crystal, functional, remark, hopping barrier of interstitial H [eV]
diffusive transport of hydrogen in the bulk of iridium, DFT-PBEsol, the same calculation in r2SCAN missed its lab check, 0.43